Simulation summary

| Compound | System | Method | Remark | Interlayer shear phonon frequency with the layers treated as rigid [cm-1] | Rigid-layer compressional mode frequency [cm-1] |
|---|---|---|---|---|---|
| AbC BcA stacking configuration of parallel bilayer CdI2 | bottom-up stacking notation, uppercase anions | rev-vdW-DF2 | not checked against measurements | 11.3 | 22.4 |
| GaSe-type In2SSe homobilayer with Se-terminated inner faces and S-terminated outer faces in AbbA BaaB stacking, In pairs in the middle of each layer | bottom-up stacking notation, uppercase anions | rev-vdW-DF2 | not checked against measurements | 12.2 | 25.3 |